Formula & Symmetry & System & Method & Remark & Substitution energy [eV] \\
\hline
TiP-type HfP & P63/mmc & C substituting for P (site 2 of 2), 1 in 16 & PET-OMat-S (machine-learned potential) & - & 0.90 \\
rhombohedral CCa$_2$O$_6$Si & R32, no. 155 & Ca-site Mg (Mg$_{Ca}$), 1 in 8 & r²SCAN & - & 1.40 \\
olivine-type magnesium thioaluminate & - & Al-site Ge (Ge$_{Al}$) (4-fold site), 1 in 8 & PBEsol+D3(BJ) & doubtful: it includes the strain energy of another functional's geometry & 2.73 \\
phosphorus & - & Ge on a lattice site (Ge$_{P}$) in a sheet, 1 in 32 & MACE-MPA-0 (machine-learned potential) & - & 0.32 \\
trigonal Cd$_4$S$_3$Se$_3$Zn$_2$ & P3m1, no. 156 & S-site Br (Br$_{S}$) (next to 1 Cd and 3 Zn), 1 in 9 & r²SCAN & doubtful & 1.04 \\
trigonal MoSSe$_3$W & P3m1, no. 156 & Mo-site Nb (Nb$_{Mo}$), 1 in 4 & GGA-PBE & doubtful: it includes the strain energy of another functional's geometry & -0.64 \\
zirconium carbosulfide MAX phase & - & S-site P (P$_{S}$), 1 in 8 & LDA & doubtful: it includes the strain energy of another functional's geometry & 1.34 \\
zinc-blende Si$_{0.5}$Ge$_{0.5}$ & - & Si-site Sb (Sb$_{Si}$), 1 in 16 & PW91 & doubtful: it includes the strain energy of another functional's geometry & 1.06 \\
rock-salt PbTe & Fm-3m & As substituting for Te, 1 in 16 & r²SCAN & doubtful & 1.39 \\
TaMoN2 & P-6m2 & Nb substituting for Ta, 1 in 9 & GGA-PBEsol & - & -0.15 \\
tetragonal titanium mononitride & I4/mmm, no. 139 & N-site S (S$_{N}$), under +0.75% of biaxial strain in the (001) plane, 1 in 16 & r²SCAN & - & 3.18 \\
beta-magnesium dichloride & P$\bar{3}$m1, no. 164 & Cl-site Se (Se$_{Cl}$), under +1% of biaxial strain in the (0001) plane, 1 in 36 & MACE-MPA-0+D3(BJ) (machine-learned potential) & - & 2.85 \\